Computed values

Compound & System & Method & Remark & Result \\
\hline
amorphous HfSiO4 & reaction Hf-O + H2O → Hf-OH + H-O of one molecule with one Hf-O bond, at one 2.24 Å bond picked as typical, with the attacked Hf bonded to 6 O, and the leaving O to 1 Si and 2 Hf at angles of 104° and 127° to the bond & transition-state theory on r2SCAN+rVV10 & not checked against measurements; a learned potential made the glass; other bonds change too; the search is unsure in glasses with a metal; includes the molecule's move from another atom, where it may react more easily; the attacked bond doesn't fully break; no tunnelling or back reaction & log10 of the rate constant in s⁻¹ from the pre-reaction complex at 400 °C 4.3; log10 of the rate constant in s⁻¹ from the pre-reaction complex at 900 °C 7.6 \\
amorphous-phase Zn2SiO4 & reaction Si-O + H2O → Si-OH + H-O of one molecule with one Si-O bond, at one typical 1.62 Å bond of the attacked SiO4 unit, leaving O shared by 1 Si and 2 Zn, its other bonds at 120° and 141° to this one & transition-state theory on r2SCAN+rVV10 & not checked against measurements; a learned potential made the glass; other bonds change too; may be several orders of magnitude too high; the search is unsure in glasses with a metal; the highest of 2 saddles; includes the molecule's move from another atom, where it may react more easily; rough, as the saddle's unstable mode wasn't resolved; the attacked bond doesn't fully break; no tunnelling or back reaction & log10 of the rate constant in s⁻¹ from the pre-reaction complex at 25 °C 5.0 \\
migration of the H atom from a deeper site toward the Al-terminated (110) surface of Al3Ta & the most weakly bound atom of an adsorbed layer of 10.0 H atoms/nm² (7 per cell), with the others left on the surface, from its most stable site 2.15 to 5 Å deep to that up to 2.15 Å deep, no tunneling & RPBE + harmonic transition-state theory on rescaled rev-vdW-DF2 geometries and vibrations & not checked against measurements; a lower route may have been missed & decadic logarithm of the 200 °C rate coefficient in s⁻¹ 3.1; decadic logarithm of the 300 °C rate coefficient in s⁻¹ 4.8; decadic logarithm of the 400 °C rate coefficient in s⁻¹ 6.1 \\
amorphous Si28B24N54C8H10 cell representing SiBCN with 8 at.% H & reaction Si-C + NH3 → Si-NH2 + H-C of one molecule with one Si-C bond, at a typical Si–C linkage of 1.81 Å, target Si bonded to 2 N and 2 C, leaving C to 2 B and 2 Si, with Si–C–X angles of 81°, 104° and 132° & transition-state theory on r2SCAN+rVV10 & not checked against measurements; the glass is a bond-switching model; other bonds change too; this glass's gap and easiest reactions may be those of defects; may be several orders of magnitude too high; the attacked bond doesn't fully break; no tunnelling or back reaction & log10 of the rate constant in s⁻¹ from the pre-reaction complex at 25 °C -54.5; log₁₀ of the pseudo-first-order rate constant per bond in s⁻¹, in equilibrium with gas at 1 bar and 25 °C -54.5 \\
the gas-phase reaction AlH2Br → AlBr + H2 & - & transition-state theory on ωB97M(2)//PBE0-D3(BJ) with Lindemann falloff & the same calculation in ωB97M-V missed its lab check on main-group rates; the program warned about an electronic state & common logarithm of the gas-phase rate coefficient in s⁻¹ at 300 °C, N2 pressure 100 Pa -18.0 \\
inward migration of atomic oxygen at the (0001) surface of ruthenium & 5.2 at./nm² of adsorbed O (3 per simulation cell), weakest-bound atom migrating from the shallower (≤ 2.15 Å) to the deeper (2.15–4.3 Å) subsurface region, most stable site in each, others as surface spectators & BEEF-vdW + harmonic transition-state theory on rescaled rev-vdW-DF2 geometries and vibrations & not checked against measurements & decadic logarithm of the 200 °C rate coefficient in s⁻¹ -8.5; decadic logarithm of the 300 °C rate coefficient in s⁻¹ -4.7; decadic logarithm of the 400 °C rate coefficient in s⁻¹ -2.1 \\
inward migration of atomic hydrogen at the (111) surface of rhodium & the most weakly bound atom of an adsorbed layer of 14.2 H atoms/nm² (8 per cell), with the others left on the surface, from its most stable site up to 2.15 Å deep to that 2.15 to 4.3 Å deep, no tunneling & rev-vdW-DF2 + harmonic transition-state theory & not checked against measurements & decadic logarithm of the 200 °C rate coefficient in s⁻¹ 6.8; decadic logarithm of the 300 °C rate coefficient in s⁻¹ 7.9; decadic logarithm of the 400 °C rate coefficient in s⁻¹ 8.6 \\
amorphous-phase Al2SiO5 & reaction Al-O + H2O → Al-OH + H-O of one molecule with one Al-O bond, for one 1.87 Å Al–O linkage taken as typical, its attacked Al having 5 bonds to O and its outgoing O bridging 4 Al at 84°, 123° and 138° to the linkage & transition-state theory on r2SCAN+rVV10 & not checked against measurements; a learned potential made the glass; other bonds change too; may be several orders of magnitude too high; the search is unsure in glasses with a metal; the highest of 2 saddles; includes the molecule's move from another atom, where it may react more easily; no tunnelling or back reaction & log10 of the rate constant in s⁻¹ from the pre-reaction complex at 25 °C -23.0 \\
inward migration of nitrogen at the aluminum-terminated θ-CuAl2(001) surface & N coverage 1.4 × 10¹⁴ cm⁻², on-surface → subsurface (to 2.15 Å depth), lowest-energy site for each & RPBE + harmonic transition-state theory on rescaled rev-vdW-DF2 geometries and vibrations & not checked against measurements & decadic logarithm of the 200 °C rate coefficient in s⁻¹ -4.2; decadic logarithm of the 300 °C rate coefficient in s⁻¹ -1.2; decadic logarithm of the 400 °C rate coefficient in s⁻¹ 0.9 \\
amorphous-phase SiO2 & reaction Si-O + NH3 → Si-NH2 + H-O of one molecule with one Si-O bond, attack on Si bonded to 4 O, cleaving one typical 1.63 Å bond to O that bridges 2 Si at 125° & transition-state theory on r2SCAN+rVV10 & not checked against measurements; a learned potential made the glass; may be several orders of magnitude too high; rough, as the saddle's unstable mode wasn't resolved; no tunnelling or back reaction & log10 of the rate constant in s⁻¹ from the pre-reaction complex at 25 °C -23.6; log₁₀ of the pseudo-first-order rate constant per bond in s⁻¹, in equilibrium with gas at 1 bar and 25 °C -26.0 \\
inward fluorine diffusion at CoSi2(111) (Si-terminated) & fluorine at 2.0 atoms per nm², moving from its lowest energy minimum at depths up to 2.58 Å to its lowest at depths of 2.58 to 5.16 Å & rev-vdW-DF2 + harmonic transition-state theory & not checked against measurements; the thin clean slab is slightly more stable with its upper planes slid & decadic logarithm of the 200 °C rate coefficient in s⁻¹ 6.4; decadic logarithm of the 300 °C rate coefficient in s⁻¹ 7.5; decadic logarithm of the 400 °C rate coefficient in s⁻¹ 8.3 \\
inward migration of atomic oxygen at the (110) surface of niobium & O coverage 1.6 × 10¹⁴ cm⁻², on-surface → subsurface (to 2.15 Å depth), lowest-energy site for each & rev-vdW-DF2 + harmonic transition-state theory & - & decadic logarithm of the 200 °C rate coefficient in s⁻¹ -5.1; decadic logarithm of the 300 °C rate coefficient in s⁻¹ -2.0; decadic logarithm of the 400 °C rate coefficient in s⁻¹ 0.2 \\
nitrogen outdiffusion at the iridium (111) surface & 1.7 N atoms/nm², from the most stable subsurface site within 2.15 Å of the surface to the most stable surface site & RPBE + harmonic transition-state theory on rescaled rev-vdW-DF2 geometries and vibrations & - & decadic logarithm of the 200 °C rate coefficient in s⁻¹ 12.4; decadic logarithm of the 300 °C rate coefficient in s⁻¹ 12.6; decadic logarithm of the 400 °C rate coefficient in s⁻¹ 12.7 \\
OSG network (SiCOH) of composition Si27C18O45H54 with 1.5 silicon atoms per CH3 group & reaction Si-O + HCl → Si-Cl + H-O of one molecule with one Si-O bond, attack on Si bonded to 4 O, cleaving one typical 1.62 Å bond to O that bridges 2 Si at 139° & transition-state theory on r2SCAN+rVV10 & not checked against measurements; the glass is a bond-switching model; may be several orders of magnitude too high; rough, as the saddle's unstable mode wasn't resolved; no tunnelling or back reaction & log10 of the rate constant in s⁻¹ from the pre-reaction complex at 25 °C -16.5; log₁₀ of the pseudo-first-order rate constant per bond in s⁻¹, in equilibrium with gas at 1 bar and 25 °C -17.4 \\
inward diffusion of H at the ferromagnetic Co(0001) surface & 2.1 H atoms/nm², from its most stable site up to 2.15 Å deep to that 2.15 to 4.3 Å deep, no tunneling & rev-vdW-DF2 + harmonic transition-state theory & - & decadic logarithm of the 200 °C rate coefficient in s⁻¹ 7.1; decadic logarithm of the 300 °C rate coefficient in s⁻¹ 8.2; decadic logarithm of the 400 °C rate coefficient in s⁻¹ 8.9 \\
amorphous SiCN:H dielectric whose H atomic fraction is 39% (represented by Si36N22C28H54) & reaction Si-CH3 + HCl → Si-Cl + CH4 of one molecule with one Si-CH3 bond, at one 1.87 Å bond picked for a low transition state and for a low product, with the attacked Si bonded to 2 N and 2 C, and the leaving C to 3 H and 1 Si at angles of 110°, 111° and 113° to the bond & transition-state theory on r2SCAN+rVV10 & not checked against measurements; the glass is a bond-switching model; may be several orders of magnitude too high; the highest of 2 saddles; no tunnelling or back reaction & log10 of the rate constant in s⁻¹ from the pre-reaction complex at 25 °C 1.5; log₁₀ of the pseudo-first-order rate constant per bond in s⁻¹, in equilibrium with gas at 1 bar and 25 °C -7.4 \\